DFT results

Within LAK on r2SCAN geometries, a Zn atom (bonded to 4 O; to 3 O without the defect; 2.94 Å from the defect) at interstitial H (charge -1; as H on metal; nearest metals In at 1.8 Å, In at 2.1 Å, Zn at 2.9 Å, In at 3.4 Å and In at 3.5 Å) in a-InGaZnO4 at a low density of 5.53 g/cm³ (remark: such values missed their lab check; a learned potential made the glass; usually not the lowest form at this charge; the sign means little, as η is near 1) is found to have a ⁶⁷Zn quadrupole coupling C_Q (eQV_zz/h) of 45.1 MHz.